First-principles data

With r2SCAN + SOC + Boltzmann transport, we obtain for RuSb (Pnma, #62) (remark: the same calculation in r2SCAN missed its lab check; the mean free path is too short for Boltzmann transport to be reliable) an EMFP at 295 K, ∥ a (ρλ product / phonon-limited resistivity) of 1.51 nm, a b-axis electron mean free path at 295 K, ρλ/ρph of 2.53 nm, an electron mean free path λ along c at 295 K, from the ρλ product and the phonon-limited resistivity of 1.96 nm, an a-axis electron mean free path at 295 K (current-weighted average) of 1.86 nm, an electron mean free path along [010], weighted by contribution to the current, at 295 K of 2.98 nm and a current-weighted average electronic mean free path in the c direction at 295 K of 2.24 nm. Calculations on the reaction [C4H9S]* + Mo(NtBu)2(NMe2)2 → NMe2* + [C4H9S]Mo(NtBu)2(NMe2) (Mo(NtBu)2(NMe2)2 = bis(tert-butylimido)bis(dimethylamido)molybdenum) at a full inhibitor layer of butanethiol (bound by BuSH → C4H9S* + ½ H2; 5.9 per nm²), less one molecule per cell, on bare Mo(110) surface (simulation cell cross-section 1.54 nm²) with optB88-vdW//r2SCAN+rVV10 (remark: not checked against measurements; an inhibitor lifts off the surface, over an unknown barrier; from a constrained structure, not a true saddle; its electronic state is in doubt) yield an activation energy Ea referenced to the adsorbed state of 6.13 eV. Calculations on CH2CO on Zn/Ir(111) at an Zn precoverage of 15.5 atoms/nm² (cell cross-section 1.03 nm^2) with optB88-vdW//rev-vdW-DF2 (remark: the same calculation in rev-vdW-DF2 missed its lab check on clean surfaces) yield an adsorption energy, with more negative values meaning stronger binding of -0.38 eV and a change in adsorbate binding energy from the clean surface (positive = weakened, negative = strengthened) of 1.36 eV. With LAK on r2SCAN geometries, we obtain for an In atom (neighbours O at 2.10, 2.11, 2.12, 2.18 and 2.19 Å; nearest metal In at 3.07 Å; 4.87 Å from the defect) at an O vacancy (charge +1; the missing O was bonded to 2 In and 2 Zn; nearest metals In at 2.1 Å, Zn at 2.2 Å, In at 2.3 Å, Zn at 2.5 Å and Zn at 3.5 Å) in non-crystalline In–Ga–Zn oxide with [In]:[Ga]:[Zn] = 2:1:1 (remark: a learned potential made the glass; it may ionize in a larger cell; this form is never the stable one in HSE06) an integrated s spin density within the atom's PAW sphere of 0.002 electrons, an atomic p spin population (PAW sphere) of 0.001 electrons and a nd↑ − nd↓ in the atom's PAW sphere of 0.000 electrons. Calculations on MoOI3* → MoOI2* + I* on the Si-terminated Mo3Si(110) surface with optB88-vdW//rev-vdW-DF2 (remark: this method puts whole depositions too far uphill) yield an energy of reaction with all species adsorbed separately of -0.24 eV. With rev-vdW-DF2//r2SCAN+rVV10, we obtain for an inhibitor layer of bis(dimethylamino)dimethylsilane (bound by SiMe2(NMe2)2 → SiC6H17N2* + ½ H2) on bare Co(0001) surface (simulation cell cross-section 1.47 nm²) (remark: r2SCAN+rVV10 missed its lab check on layers' densities and losses; another form might fill its gaps) a saturation coverage θ_sat (filled until no sites remain or further molecules gain over 0.5 eV less than the first) of 1.4 molecules per nm². With RPBE//r2SCAN+rVV10, we obtain for the etch step (*Si)2(*SiCl)Si• + CH2F2(g) → (*Si)2(*SiCl)SiF + CH2F(g) (the dangling bond taking F from CH2F2) on Cl-terminated Si(100)-(2×1) (one Cl per dimer atom) (supercell cross-section 1.18 nm²) (remark: r2SCAN+rVV10 missed its lab check on barriers; semilocal DFT tends to lower or remove radicals' barriers) a forward barrier from the adsorbed state of 0.77 eV, a relative TS energy (separated reactants = 0) of 0.85 eV, a transition-state energy relative to the adsorbed products of 1.21 eV and an effective barrier (largest energy rise from an earlier to a later state along the pathway, including desorption) of 0.85 eV. Calculations on the Sn_In–N_O center in InGaZnO4 (P2/m, #10) (cation-ordered phase, lowest-total-energy configuration at each defect charge) with HSE06 hybrid DFT (remark: the pair may not be bound; the supercell may bias an open shell's anisotropy; not checked against measurements) yield a sensitivity of the defect formation energy to biaxial tensile strain in the (001) plane, charge state +1, electron chemical potential at the VBM of 101 meV/% and a strain derivative of the defect formation energy under uniaxial tension along [100], charge state +1, Fermi level at the VBM of 17 meV/%. With PBEsol + dilute-defect thermodynamics, we obtain for Re_i in Re2Al (I4/mmm, #139) (remark: not checked against measurements; a host atom left its site as it relaxed; may not be converged with the cell's size) an effective defect formation energy in the stoichiometric compound at low temperature of 8.12 eV. Calculations on the solution-phase exchange [Ge(OH)5]⁻ + C2H5NO2 ⇄ [Ge(C2H4NO2)(OH)4]⁻ + H2O (solvent: water) (ligand, in any protonation state: glycinate) with ωB97M-V/SMD//B3LYP-D4 with 12 explicit outer waters (remark: not checked against measurements, and ωB97M-V/SMD's mean absolute error on binding constants is 1.8 log units) yield a log10(Keq) at T = 25 °C of 5.3 and a standard Gibbs free energy change for the reaction at 25 °C of -30.0 kJ/mol. Calculations on orthorhombic Ru2Si3 with rev-vdW-DF2 yield a ΔE(P-4c2 − this structure) of 0.020 eV atom⁻¹. Calculations on RuF5 + 5/6 (CH3)3CNH2 → Ru + 5/6 CH3CCH + 5/6 HCN + 5 HF (Ru solid, all other species in the gas phase) with rev-vdW-DF2 (remark: this method missed its lab check, putting depositions too far uphill) yield a ΔE_rxn (electronic) of 0.14 eV, a ΔG_rxn (200 °C, each gas at 1 bar) of -3.43 eV, a ΔG_rxn (300 °C, each gas at 1 bar) of -4.11 eV and a ΔG_rxn (400 °C, each gas at 1 bar) of -4.79 eV. Calculations on the gas-phase dissociative electron attachment e⁻ + Ta(NtBu)F → Ta(NtBu) + F⁻ with PBE0-D3(BJ)//ωB97X-D3(BJ) (remark: not checked against measurements) yield a thermodynamic threshold (T = 0 K) of 2.90 eV. With HSE06 on r2SCAN geometries, we obtain for bulk InAs (F-43m) in which Bi substitutes for 6.25% of the As (N_Bi = 1.1×10²¹ cm⁻³) (ordered doping with neutral centers, lattice parameters constrained to undoped r2SCAN+rVV10 values, excluding spin-orbit coupling) (remark: not checked against measurements) an electron–dopant scattering potential (rms matrix element × cell volume) for states 1.03 Å⁻¹ apart and 1.19 eV from the band edge of 27 eV Å³. Calculations on Lu in place of Al at the 180° domain wall on (10-10) in wurtzite AlN (the zigzag inversion boundary IDB*, charge 0, one defect per 93 Å² of wall) with HSE06 on r2SCAN+rVV10 geometries (remark: not checked against measurements) yield a defect–wall interaction energy, with attraction counted as positive of 0.043 eV and an abs(ΔE) between the two domains of 0.000 eV. Calculations on the band of the antisymmetric Si-H stretch of SiH3 bonded to Si (one mode per cell) at the reacting site after the step Si2H6(g) → Si2H5* + H* (at the two atoms of one dimer (bare Si and bare Si)) on clean Si0.25Ge0.75(001)-2×1 (supercell cross-section 2.5 nm²) with GGA-PBEsol (remark: not checked against measurements; the product may have lower forms; rough, from few k-points) yield an IR intensity per cell summed over both in-plane directions of 26 km/mol. With r2SCAN+rVV10, we obtain for a free-standing (011) film of 8 cation layers cut from polar orthorhombic (Pca21) ZrO2 (polar axis c, with 2 × (F⁻ added on the positive face and O replaced by F on the negative face) per 38 Å² cell) (remark: not checked against measurements; it may have no barrier to the lower form; only metastable) a mean d(M–F_2c) at the P⁺ surface of 2.22 Å, a ⟨q_Bader⟩ of F_2c at the positive polar surface of -0.79 e, a mean d(M–O_3c) at the P⁺ surface of 2.12 Å and a ⟨q_Bader⟩ of O_3c at the positive polar surface of -1.29 e. Calculations on the reaction cyclo[CH2CH2CHCHCH]* → CpH* + H* on Mo/N-terminated β-Mo2N(001) with harmonic transition-state theory on r2SCAN+rVV10//rev-vdW-DF2 (remark: the same calculation in rev-vdW-DF2 missed its lab check on barriers) yield a log10 of the forward rate constant in s⁻¹ at 200 °C of 9.6, a log10 of the forward rate constant in s⁻¹ at 300 °C of 10.3, a log10 of the forward rate constant in s⁻¹ at 400 °C of 10.7 and a 300 °C reverse rate constant per site at unit coverages, log10(k/s⁻¹) of 5.9. With harmonic transition-state theory on r2SCAN+rVV10//rev-vdW-DF2, we obtain for the bond-breaking step that turns adsorbed CH3NCH2CHN(CH3)CH3 into adsorbed CH3NCH2CHN(CH2)CH3 plus hydrogen adatom on Ni/Si-terminated NiSi(111) (remark: the same calculation in rev-vdW-DF2 missed its lab check on barriers) a log10 of the forward rate constant in s⁻¹ at 200 °C of 2.6, a log10 of the forward rate constant in s⁻¹ at 300 °C of 4.6, a log10 of the forward rate constant in s⁻¹ at 400 °C of 6.0 and a 300 °C reverse rate constant per site at unit coverages, log10(k/s⁻¹) of 0.7. Calculations on the addition reaction MoOF4 + HCl → Mo(OH)ClF4 in the gas phase with ωB97X-D3(BJ) yield a Hirshfeld charge of Mo in the first reactant of 1.13 e, a bond distance d(H–Cl) (reactant 2, reacting bond) of 1.28 Å and a H–Cl Mayer bond order in the second reactant (reacting bond) of 0.99. Calculations on gaseous GeN⁺ (triplet, cation of: germanium mononitride) with ωB97M-V//ωB97X-D3(BJ) (remark: the singlet is spin-contaminated, so the true gap is probably about twice this) yield an electronic energy of the singlet state with respect to the triplet state of 0.63 eV. With PBEsol on r2SCAN geometries, we obtain for Ir on W's site in amorphous W4N (mean over sites) (remark: not checked against measurements; a learned potential made the glass; sites were chosen for an easy hop of the host's atom) a binding energy with an adjacent tungsten vacancy, positive when binding is favorable of 0.08 eV and a ΔQ relative to W self-diffusion (ΔEm − Eb, vacancy mechanism, Eb > 0 for attraction) of 0.06 eV. Calculations on interfacial H in the Ir(111)/Ta-TaN(0001) coincidence interface (Ta-terminated TaN, WC structure type) (most favorable segregation site, 1 solute per 1.02 nm², supercell with 16:13 surface cells, rotation angle 13.9°, in-plane strains in TaN of 2.7% and 2.7%) with r2SCAN meta-GGA (remark: an idealized interface, with no sites tried inside the TaN) yield a shortest H-Ta distance from the solute of 1.89 Å, a shortest H-N distance from the solute of 2.44 Å, a Bader charge on the H solute atom of -0.56 e and a H solute Voronoi volume of 10.1 Å3. Calculations on the reaction RhCl(PF3)2* + AlI2* → Rh(PF3)2* + AlClI2* on the Al/Rh-terminated RhAl(110) surface with RPBE//rev-vdW-DF2 (remark: this method puts whole depositions too far uphill; a pose with a barely broken bond is lower) yield an energy of reaction with all species adsorbed separately of -0.83 eV. Calculations on gaseous RuO2H2 (name: dihydridodioxoruthenium) with B2GP-PLYP-D3(BJ)//ωB97X-D3(BJ) (remark: not checked against measurements; the double hybrid and the other functionals disagree; spin-contaminated) yield a vertical IE of 12.17 eV. With r2SCAN ΔSCF, we obtain for W_i in monoclinic HfO2 (P21/c, #14) (charge +2, atom: O with 1 W at 2.16 Å, 4 Hf at 2.18 to 2.82 Å and 1 O at 2.60 Å, 2.2 Å from the defect) (remark: such values missed their lab check) an O 1s core-level shift relative to the same site in the perfect crystal of 0.83 eV, an O 1s core-level binding energy shift relative to the average over O sites in the perfect crystal of 1.07 eV, an O 1s initial-state CLS vs. the equivalent site in defect-free bulk of 1.04 eV and a core-hole screening component of the oxygen 1s XPS chemical shift vs. the same crystallographic site in the defect-free crystal of -0.21 eV. Calculations on gaseous NbCl2 (name: niobium dichloride) with B2GP-PLYP-D3(BJ)//ωB97X-D3(BJ) (remark: not checked against measurements) yield a vertical IE of 8.30 eV, an adiabatic IP of 8.03 eV and an E(neutral) − E(anion) with both at the neutral equilibrium geometry of 1.24 eV. Calculations on CH2CCHCHCHCHCHCH(ads) on Al-terminated CuAl2(001), θ phase with r2SCAN+rVV10//rev-vdW-DF2 (remark: the same calculation in rev-vdW-DF2 missed its lab check) yield an E_form using CH4 gas and H2 gas as references of 8.83 eV. Calculations on an In atom (bonded to 6 O; 3.74 Å from the defect) at interstitial H (charge -1; as H on metal; nearest metals In at 1.9 Å, In at 2.1 Å, In at 3.6 Å, In at 3.7 Å and In at 3.8 Å) in a-InZnO (In:Zn = 2:1) with r2SCAN meta-GGA (remark: such values missed their lab check, which had only other elements; a learned potential made the glass; usually not the lowest form at this charge; the sign means little, as η is near 1) yield a C_Q(¹¹⁵In) of 217 MHz and an electric-field-gradient (EFG) asymmetry η of 0.90. With optB88-vdW//rev-vdW-DF2, we obtain for β′-MoO3 (P21/c) (remark: not checked against measurements) a harmonic formation free energy at 200 °C relative to solid Mo and gaseous O2 at 1 bar of -1.805 eV atom⁻¹, a harmonic formation free energy at 300 °C relative to solid Mo and gaseous O2 at 1 bar of -1.739 eV atom⁻¹ and a harmonic formation free energy at 400 °C relative to solid Mo and gaseous O2 at 1 bar of -1.673 eV atom⁻¹. With RPBE//rev-vdW-DF2, we obtain for the HfSi(111) surface (Pnma, #62) (outer planes as cut: Hf/Si/Hf/Si at depths of 0.0/0.3/0.4/1.1 Å, axes: 6.9 × 3.8 × 5.2 Å) (remark: not checked against measurements) a work function φ of 3.5 eV. With B2GP-PLYP-D3(BJ)//ωB97X-D3(BJ), we obtain for the electron-induced loss of a singly charged chlorine cation from gas-phase RhCl2(OH) leaving neutral RhCl(OH) and 2 free electrons (remark: not checked against measurements; a ground state's spin is unsure) a thermodynamic threshold (T = 0 K) of 15.33 eV.